{"compound": "tetragonal Ta₅Rh₄Pd", "space_group": "P4/mmm, #123", "system": "(101) surface, 5.6 Å film", "method": "DFT-r2SCAN", "remark": "doubtful", "density of states within about 0.2 eV of the Fermi energy [states/eV per atom]": 0.936}
{"compound": "hexagonal HfAu₂Al", "space_group": "P6₃/mmc, #194", "system": "(101̄0) surface, 7.6 Å film", "method": "DFT-r2SCAN", "remark": "doubtful", "density of states within about 0.2 eV of the Fermi energy [states/eV per atom]": 0.523}
{"compound": "tetragonal Hf₅C₄N", "space_group": "I4/m, #87", "system": "(001) surface, 6.9 Å film", "method": "DFT-r2SCAN", "density of states within about 0.2 eV of the Fermi energy [states/eV per atom]": 0.164}
{"compound": "YAu₂In", "system": "film, in (110) orientation,, about 7 Å thick, with Ag for the outermost Au", "method": "DFT-PBEsol", "density of states within about 0.2 eV of the Fermi energy [states/eV per atom]": 0.606}
{"compound": "tetragonal Ta₄Rh₅In", "space_group": "P4/mmm, #123", "system": "(110) surface, 6.1 Å film", "method": "DFT-r2SCAN", "density of states within about 0.2 eV of the Fermi energy [states/eV per atom]": 0.738}
{"compound": "Fe2Co", "space_group": "I4/mmm", "system": "(110) surface, 7.9 Å film", "method": "DFT-r2SCAN", "density of states within about 0.2 eV of the Fermi energy [states/eV per atom]": 0.571, "spin polarization near the Fermi level [%]": -54.55, "largest single-site spin moment (m_max) [Bohr magnetons]": 3.095}
{"compound": "cubic Ca₈Rh", "space_group": "Fm3̄m, #225", "system": "(111) surface, 6.4 Å film", "method": "HISS", "remark": "doubtful", "density of states within about 0.2 eV of the Fermi energy [states/eV per atom]": 0.705}
{"compound": "rhombohedral Ru₂Co₃Ni₂", "space_group": "R3m, #160", "system": "(112̄0) surface, 6.4 Å film", "method": "BEEF-vdW", "density of states within about 0.2 eV of the Fermi energy [states/eV per atom]": 1.440, "spin polarization near the Fermi level [%]": -34.37, "largest single-site spin moment (m_max) [Bohr magnetons]": 1.827}
{"compound": "tetragonal Mo₅Ir₄Ni", "space_group": "P4/mmm, #123", "system": "(101) surface, 10.8 Å film", "method": "DFT-PBEsol", "density of states within about 0.2 eV of the Fermi energy [states/eV per atom]": 0.872}
{"compound": "fcc Ir", "space_group": "Fm-3m", "system": "(311) surface, 10.4 Å film", "method": "DFT-PBEsol", "density of states within about 0.2 eV of the Fermi energy [states/eV per atom]": 1.120}
{"compound": "tetragonal CaMgLa₂", "space_group": "P4/mmm, #123", "system": "(110) surface, 8.5 Å film", "method": "DFT-PBEsol", "density of states within about 0.2 eV of the Fermi energy [states/eV per atom]": 1.171}
{"compound": "tetragonal Pt₃Au", "space_group": "P4/mmm, #123", "system": "(110) surface, 3.9 Å film", "method": "DFT-r2SCAN", "density of states within about 0.2 eV of the Fermi energy [states/eV per atom]": 1.740}
{"compound": "hexagonal Mg₂PtAl", "space_group": "P6₃/mmc, #194", "method": "DFT-PBEsol", "density of states within about 0.2 eV of the Fermi energy [states/eV per atom]": 0.293}
{"compound": "orthorhombic AgSn₅", "space_group": "Cmmm, #65", "method": "GAM", "remark": "doubtful", "density of states within about 0.2 eV of the Fermi energy [states/eV per atom]": 0.496}
{"compound": "hexagonal Y₃PtGa₃Sn₂", "space_group": "P6̄2m, #189", "system": "(101̄0) surface, 12.5 Å film", "method": "DFT-r2SCAN", "remark": "doubtful", "density of states within about 0.2 eV of the Fermi energy [states/eV per atom]": 0.323}
{"compound": "hexagonal Ti₄C₂AsP", "space_group": "P6̄m2, #187", "system": "(112̄0) surface, 7.8 Å film", "method": "r²SCAN+SOC", "density of states within about 0.2 eV of the Fermi energy [states/eV per atom]": 0.394}
{"compound": "monoclinic AuSn₂", "space_group": "C2/c, #15", "method": "r²SCAN+SOC", "density of states within about 0.2 eV of the Fermi energy [states/eV per atom]": 0.401}
{"compound": "hexagonal Ca₃PtAl₃Sn₂", "space_group": "P6̄2m, #189", "system": "(101̄0) surface, 6.3 Å film", "method": "HISS+SOC", "remark": "doubtful", "density of states within about 0.2 eV of the Fermi energy [states/eV per atom]": 0.555}
{"compound": "tetragonal HfNbMn₂", "space_group": "P4/mmm, #123", "system": "(110) surface, 8.7 Å film", "method": "DFT-PBEsol", "density of states within about 0.2 eV of the Fermi energy [states/eV per atom]": 0.940, "spin polarization near the Fermi level [%]": -43.26, "largest single-site spin moment (m_max) [Bohr magnetons]": 1.863}
{"compound": "orthorhombic Sr₃Al₂SnGe", "space_group": "Imm2, #44", "system": "(100) surface, 8.7 Å film", "method": "r²SCAN+D3(BJ)-ATM", "remark": "doubtful", "density of states within about 0.2 eV of the Fermi energy [states/eV per atom]": 0.348}
{"compound": "CaYPd4Al2", "space_group": "P-6m2", "method": "HSE12s", "density of states within about 0.2 eV of the Fermi energy [states/eV per atom]": 0.453}
{"compound": "CaP₃", "system": "film, in (110) orientation,, about 11 Å thick", "method": "DFT-HSE06", "density of states within about 0.2 eV of the Fermi energy [states/eV per atom]": 0.314}
{"compound": "tetragonal V₂NiCu", "space_group": "P4/mmm, #123", "system": "(110) surface, 3.5 Å film", "method": "DFT (LDA)", "density of states within about 0.2 eV of the Fermi energy [states/eV per atom]": 1.736}
{"compound": "USiS", "space_group": "P4/nmm", "system": "(100) surface, 5.6 Å film", "method": "DFT-PBEsol", "density of states within about 0.2 eV of the Fermi energy [states/eV per atom]": 2.074, "spin polarization near the Fermi level [%]": 60.11, "largest single-site spin moment (m_max) [Bohr magnetons]": 1.673}